First-principles data

We ran BEEF-vdW on rev-vdW-DF2 geometries on an ordered monolayer of the phosphonic acid C4H11O3P (R-PO(OH)2 → RPO3H* + ½ H2, R = butyl) on pristine (0001) facet of Co (surface density 4.76 molecules per nm², 1 in each cell) (remark: not checked against measurements; uncertain by about 0.2 μB) and found that its change in spin moment of the ferromagnetic slab upon adsorption is 0.0 μB per molecule.